First-principles data

## ULa₃As₄ in #221
r2SCAN+SOC results
remark: doubtful: the cells may be in different spin or electronic states, so their differences needn't come from the stated change
maximum atom-resolved spin moment: 2.156 μB
max. abs. orbital moment on a single atom: 3.841 μB

## alpha-gadolinium(III) sulfide, (001) surface, 22.6 Å thick film
HSE12 results
maximum atom-resolved spin moment: 7.027 μB

## monoclinic terbium orthoniobate
PBEsol results
maximum atom-resolved spin moment: 5.853 μB

## Nb₂Cu₃O₈ in #2, In_Cu center (site 1 of 2), substitution level 1/6
r2SCAN results
remark: not the ground state
maximum atom-resolved spin moment: 0.669 μB

## AsOF in #9, Ge_As center, substitution level 1/12
HSE06 results
remark: doubtful: differences from other cells or methods may come from unequal k-meshes, smearings or other settings
maximum atom-resolved spin moment: 0.175 μB

## Cu2ZnSnS4 in I-4, W substituting for Sn, 1 in 4
vdW-DF2 results
maximum atom-resolved spin moment: 1.151 μB

## ilmenite NiTiO3 in R-3
r2SCAN results
remark: not the ground state
maximum atom-resolved spin moment: 1.627 μB
lab value: ordered moment = 2.3 μB (for Ni, neutron diffraction)

## NiMnAc₂O₆ in #12
r2SCAN results
maximum atom-resolved spin moment: 2.791 μB

## FeNb2O6 in C2/m, (010) surface, 3.7 Å film
HSE06 results
maximum atom-resolved spin moment: 3.499 μB

## CmO₂ in #225, (311) surface, 9.7 Å thick film
PBEsol results
maximum atom-resolved spin moment: 5.832 μB

## iron difluoride, (001) thin film, thickness ≈ 10 Å, Br substituted for the outermost F
HSE06 results
maximum atom-resolved spin moment: 3.645 μB

## RhTiCoSe₄ in #8, (010) surface, 7.0 Å thick film
PBEsol results
maximum atom-resolved spin moment: 0.000 μB

## La4Ni3O8 in Fmmm, P substituting for O (site 1 of 3), 1 in 16
HISS results
maximum atom-resolved spin moment: 0.805 μB

## ZnKB₃O₆ in #2, Bi_Zn center, substitution level 1/4
vdW-DF results
remark: doubtful: differences from other cells or methods may come from unequal k-meshes, smearings or other settings
maximum atom-resolved spin moment: 0.658 μB

## Sr5S4Se in C2/m, As substituting for S (site 2 of 2), 1 in 12
PBEsol results
remark: doubtful: two programs disagree under PBEsol
maximum atom-resolved spin moment: 0.526 μB

## Sn₂FeLiO₆ in #15, (001) surface, 11.0 Å thick film
LDA+U results
remark: not the ground state
maximum atom-resolved spin moment: 4.182 μB

## Mn2SnF6 in P-31m, (11-20) surface, 8.3 Å film
r2SCAN results
maximum atom-resolved spin moment: 4.389 μB

## gadolinium oxytelluride in #139
PBEsol results
maximum atom-resolved spin moment: 6.772 μB

## holmium vanadate in #141
TASK results
maximum atom-resolved spin moment: 3.886 μB

## CoOsBaO₆ in #149
r2SCAN+rVV10 results
maximum atom-resolved spin moment: 0.533 μB

## SrMnF6 in R-3m
LDA+U results
maximum atom-resolved spin moment: 2.799 μB

## Ba2PdSe in R-3m, neutral Ba vacancy, 28-atom cell
mBEEF results
maximum atom-resolved spin moment: 0.202 μB

## SnMn₄O₈ in #12
optB88-vdW+U results
remark: not the ground state
maximum atom-resolved spin moment: 3.896 μB

## CrAsTe in #29, (100) surface, 12.6 Å thick film
SCAN+rVV10 results
maximum atom-resolved spin moment: 3.340 μB

## PtMnSeS₃ in #6
r2SCAN results
remark: not the ground state
maximum atom-resolved spin moment: 3.238 μB

## RaMnTeO6 in P312
PBEsol results
maximum atom-resolved spin moment: 2.494 μB

## ZrFe₂O₅ in #63
r2SCAN+rVV10 results
maximum atom-resolved spin moment: 3.965 μB

## RbNiC2N2Cl in I4/mmm
r2SCAN results
maximum atom-resolved spin moment: 1.638 μB

## Fe₂YO₄ in #12
r2SCAN+rVV10 results
maximum atom-resolved spin moment: 3.670 μB

## NiSe₂V₂O₁₀ in #2
AM05+U results
maximum atom-resolved spin moment: 1.781 μB

## chalcopyrite-type zinc tin antimonide, vanadium at the tin position, with 10% vanadium
HSE06 results
maximum atom-resolved spin moment: 2.393 μB

## Sn₃VS₈ in #166
HSE12s results
maximum atom-resolved spin moment: 1.815 μB